the aqueous cleavage of the Si-N bond of Si(OSiH3)2(NH2)-NHSiH3 (a cluster model of silicon oxynitride) by HO2⁻ (keeping its O-O bond), 3 further explicit waters, etchant at 1 mol/L, associative path
functional: ωB97M-V/SMD//B3LYP-D4
remark: this method missed its lab check; the vibrations don't confirm a saddle
electronic energy change from the separated reactants to the first transition state (forming the Si-O bond): -27.5 kJ mol⁻¹

acid hydrolysis of the Si–Si bond in the silicon cluster model SiH(SiH3)F-SiH3 by H3O⁺ in aqueous solution, associative pathway, 3 additional explicit waters, etchant concentration 1 mol/L
functional: ωB97M-V/SMD//B3LYP-D4
remark: this method missed its lab check; no saddle was found, so a constrained structure stands in for it; probably too high, as the hydronium must stay beside the bond
electronic energy change from the separated reactants to the first transition state (forming the Si-O bond): 14.1 kJ mol⁻¹

H3PO4-assisted hydrolysis of the Si–O bond in the SiO2 cluster model SiF3-OSi(OSiH3)3 in aqueous solution, associative pathway, 3 additional explicit waters, etchant concentration 1 mol/L
functional: ωB97M-V/SMD//B3LYP-D4
remark: this method missed its lab check; no saddle was found, so a constrained structure stands in for it
electronic energy change from the separated reactants to the first transition state (forming the Si-O bond): -39.8 kJ mol⁻¹

aqueous-phase scission of the silicon–nitrogen bond in Si(NH2)3-NHBH2 (a molecular model for SiBN) by the HF2⁻ ion, associative pathway, 3 additional explicit waters, etchant concentration 1 mol/L
functional: ωB97M-V/SMD//B3LYP-D4
remark: this method missed its lab check
electronic energy of TS1 (Si–F bond formation and H transfer) relative to the separated reactants: -11.2 kJ mol⁻¹
electronic energy of the intermediate adduct with respect to the isolated reactants: -20.8 kJ mol⁻¹
relative electronic energy of transition state 2 (Si-N scission and H transfer, separated reactants as zero): 0.9 kJ mol⁻¹

the aqueous cleavage of the In-N bond of In(OH)2(H2O)-NHIn(OH)2(H2O) (a cluster model of InN) by H2O2 (keeping its O-O bond), 3 further explicit waters, etchant at 1 mol/L, a path on which the metal first binds the new group
functional: ωB97M-V/SMD//B3LYP-D4
remark: this method missed its lab check; includes the metal's uptake of water; the metal may hold too few waters; forms with a further bridge, which can be much lower, were left out
electronic energy of TS1 (In–O bond formation and H transfer) relative to the separated reactants: -77.2 kJ mol⁻¹
TS2 electronic energy (In-N bond breaks, vs. free reactants): -50.5 kJ mol⁻¹
electronic energy ΔE of the product complex referenced to the free reactants: -113.6 kJ mol⁻¹

OH⁻-induced Si–Si cleavage of SiF3-SiH2F in water (cluster model for Si), associative pathway, 3 additional explicit waters, etchant concentration 1 mol/L
functional: ωB97M-V/SMD//B3LYP-D4
remark: this method missed its lab check; no saddle was found, so a constrained structure stands in for it
electronic energy change from the separated reactants to the first transition state (forming the Si-O bond): -31.6 kJ mol⁻¹

the aqueous oxidation of the Si-H bond of SiF3-H by H2O2 with NH3, 3 further explicit waters, etchant at 1 mol/L, its parts already together, multistep oxidation
functional: ωB97M-V/SMD//B3LYP-D4
remark: this method missed its lab check; no saddle was found, so a constrained structure stands in for it
electronic energy of TS1 (Si–O bond formation and H transfer) relative to the separated reactants: -15.0 kJ mol⁻¹